Computed values

Compound; Symmetry; System; Functional; Remark; Result
Sc2Fe3Ag3O3F12; R32; -; HSE; -; theoretical least direct gap 2.49 eV
InErCs2Br6; P2_1/c; -; HSEsol; -; formation energy -1.80 eV/atom
YHf3N3; R-3m; -; r²SCAN; -; formation energy -1.69 eV/atom
TiAl3O5N; P1; -; HSE; -; theoretical band gap 4.54 eV
FeCoMg3S5; P1; -; r²SCAN; -; "density 2.73 g/cm³; energy above competing phases 68 meV/atom; cohesive energy 4.08 eV/atom"
Ga2ZnSiAs4; I-42m; light: sun, lifetime: 1, gap: HSE06, bands: semilocal; HSE06, with r2SCAN's spin-orbit correction; -; theoretical band gap in the cell 1.60 eV
FeRhO6S; Pm; -; r2SCAN+U+rVV10; the magnetic order is undecided; "largest atomic moment 3.83 μB; magnetisation 0.01 T; size of the spin polarisation at Fermi level 2 %; lead of parallel spins over the best other order -22 meV per magnetic atom"
Li5AsO; P2_1/m; -; an optimally tuned hybrid (PBE-based); -; "tuned share of exact exchange at short range 33.7 %; spread of the Wannier function that it's tuned on 3.08 Å²"